DFT results

At the AM05 level, Sr2TiBiS6 (R-3) shows an electronic density of states near the Fermi level (within about 0.2 eV) of 0.583 states/eV per atom.

According to PBEsol+DMFT, Ag2CuInS4 (I-42m) (biaxially strained by +0.8% in the (001) plane) has a largest persistent d-electron local moment in the paramagnet of 0.028 μB, a largest equal-time local magnetic moment of any d shell of 0.453 μB and a quasiparticle mass enhancement 1/Z of 1.006.

According to mBJ, SiC (P3m1) has a median of the energy distribution of optical transitions of 8.425 eV.

According to DFT (PBEsol), Cu2CoI4 (Fmm2) (remark: doubtful: two programs disagree under PBEsol) has a median of the energy distribution of optical transitions of 1.636 eV.

At the r2SCAN+SOC level, MgScIr4 (F-43m) (-0.5% [111] uniaxial strain) shows an electronic density of states near the Fermi level (within about 0.2 eV) of 0.873 states/eV per atom.

According to CHGNet 0.3.0 (machine-learned potential), SrNiCoSn2 (P4/nmm) (+0.5% biaxial strain in the (001) plane) has an atomic volume of 20.9 A^3/atom.

According to hybrid DFT (HSE06), PtAg3 (Pm-3m) has a theoretical energy band gap of 0.00 eV.

At the r2SCAN+D3(BJ) level, Hf2SnS4Se2 (P3m1) shows a hole effective mass mh* harmonically averaged over directions of 0.341 mₑ.

According to DFT (PBEsol), CuAuSn (R-3m) has a formation energy per atom of -0.04 eV per atom.

According to non-SCC DFTB+LJ (tight binding), C15H10O2 (P-1) (pressurized to 4.5 GPa) (remark: doubtful) has a hole effective mass mh* harmonically averaged over directions of 5.554 mₑ.

At the MS0 level, C2Cl4N3P (Cmcm) (pressurized to 2 GPa) shows a hole effective mass mh* harmonically averaged over directions of 1.601 mₑ.

At the PET-MAD-S 1.6+D3(BJ) (machine-learned potential) level, ordered Ga0.875Al0.125Te0.25Se0.75 (P3m1) shows an atomic volume of 25.8 A^3/atom.